First-principles data

Si/amorphous Ti0.50Si0.50 interface (sample 9) with Ga in place of Si at site 4 of layer 2 (neighboring atoms: 2 Ti and 4 Si) by HSE06+SOC -> segregation energy E_seg from the bulk -1.75 eV, shift in the Schottky barrier for electrons 0.121 eV
As-on-Ge defect in atomic layer 1 (site 2, next to 2 Ge and 2 Si atoms) of the Si0.5Ge0.5/amorphous Ti0.50(Si,Ge)0.50 junction, sample 7 by r2SCAN (VASP, relaxed) -> segregation energy E_seg from the bulk -0.58 eV, shift in the Schottky barrier for electrons -0.439 eV, volume increase due to the dopant 0.715 Å3